## cubic Fe<sub>3</sub>Ge (space group Pm-3m)
DFT (PBEsol) results
unit cell dimension a: 3.584 Å
crystallographic density D<sub>x</sub>: 8.664 g/cm^3
average nearest-neighbour interatomic distance: 2.534 Å
observed: a = 3.66 Å (cubic L1_2 (ε1))